Computed values

## Sr2Pd12P7 (P-3)
r2SCAN meta-GGA results
optical absorption per unit volume of a small spherical particle in water between 400 and 700 nm: 24 μm²/μm³
optical absorption per unit volume of a small spherical particle in water between 700 and 1350 nm: 5.6 μm²/μm³

## NbPd2Pt4 (C2/m)
r2SCAN meta-GGA results
optical absorption per unit volume of a small spherical particle in water between 400 and 700 nm: 9.2 μm²/μm³
optical absorption per unit volume of a small spherical particle in water between 700 and 1350 nm: 3.0 μm²/μm³